SevenNet-0 (machine-learned potential) run on Cs3OI (Pm-3m, no. 221) finished: bulk modulus = 14 GPa
DFT-LDA run on BaRhSnGe2 (I4mm), on the lattice of BaNiSnGe2 finished: computed band gap = 0.00 eV
HSEsol run on Al2BAs3 (P3m1, no. 156), under uniaxial strain of -1% in the [0001] direction finished: computed band gap = 1.16 eV
SevenNet-0 (machine-learned potential) run on palmierite-type Ba3Nb2O8 (R-3m), -1% biaxial strain in the (10-10) plane finished: energy relative to the unstrained cell = 1.427 meV/atom, mean in-plane stress, positive in tension = -1.268 GPa
WC run on MoPt3 (I4/mmm, no. 139) finished: density of states within about 0.2 eV of the Fermi level = 0.776 states/eV per atom, mean Fermi velocity = 4.255 10⁵ m/s
r²SCAN run on AgSn2Te3 (Immm, no. 71), ε = +3% along [010], all other strain components zero (remark: without LO-TO splitting) finished: highest zone-center phonon frequency = 116 cm-1
GGA-PBEsol run on AuHg2GaTe4 (I-42m, no. 121) finished: elastic constant C44 = 23.46 GPa, Poisson's ratio (Hill average) = 0.343, longitudinal speed of sound in a polycrystal = 3.029 km/s, transverse speed of sound in a polycrystal = 1.480 km/s, elastic Debye temperature = 156.0 K
PET-OMat-S (machine-learned potential) run on TaMo5 (P-3m1) finished: lowest optical phonon at the zone centre (negative if imaginary) = 159.7 cm⁻¹
GGA-PBEsol run on Sr3Al2O6 (I4/mmm, no. 139) (remark: without LO-TO splitting) finished: highest zone-center phonon frequency = 719 cm-1
PET-OMat-S (machine-learned potential) run on Y2S3 (C2/m, no. 12) finished: formation energy = -2.10 eV/atom; vs expt.: Y2S3 (P21/m): formation enthalpy = -1180 kJ/mol (298 K)
GGA-PBEsol run on Ba2CaCl6 (P-62m) finished: formation energy = -2.57 eV/atom
MS2 run on CaAlGaSe4 (Ama2, no. 40) (remark: doubtful: it includes the strain energy of another functional's geometry) finished: formation energy = -1.19 eV/atom
GGA-PBEsol run on MgSn2HgSe4 (P2/m, no. 10) finished: bulk modulus = 61 GPa
r²SCAN run on Ti2Ru4IrAl3 (P4mm, no. 99) finished: density of states within about 0.2 eV of the Fermi level = 0.438 states/eV per atom
HISS run on InGa2P2Bi (Cm) finished: computed smallest direct gap = 0.596 eV
PET-MAD-S 1.6 (machine-learned potential) run on In2Ga3AlSb6 (Pmm2, no. 25) finished: volume = 31.0 Å³/atom
DFT-LDA run on ZrAuCuZn (F-43m, no. 216) finished: volume = 15.4 Å³/atom
HSE06+D3 run on TiAsPS6 (R3, no. 146) finished: highest zone-centre vibration of the computed cell = 571.3 cm⁻¹, energy of mixing from TiP2S6 and TiAs2S6 in the R3 structure = 5.508 meV/atom
HSE run on GeIn2Te4 (R-3m, no. 166), in the unit cell of GeBi2Te4 finished: computed band gap = 0.00 eV
BEEF-vdW run on LaPd2Au2Ag (Imm2) finished: volume = 20.4 Å³/atom
HSE run on CaCoS2O8 (C2/m, no. 12) finished: formation energy = -1.91 eV/atom
HSE run on Sr2LaTaO6 (C2/m, no. 12) finished: formation energy = -3.18 eV/atom
r²SCAN run on Zr2N (R-3m) (remark: without LO-TO splitting) finished: highest zone-center phonon frequency = 526 cm-1
SCAN run on YRh2PtB (P4/mmm), on the lattice of LaRh2PtB finished: density of states within about 0.2 eV of the Fermi level = 0.064 states/eV per atom